KAlGeO₄ in P6₃ was studied in DFT-PBE, where its volume equals 16.0 Å³ per atom.
A two-dimensional crystal of lithium iron iodide LiFeI₄ in C2/m (2-layer stack) was studied in rev-vdW-DF2, where its net moment equals 0.73 μB per atom.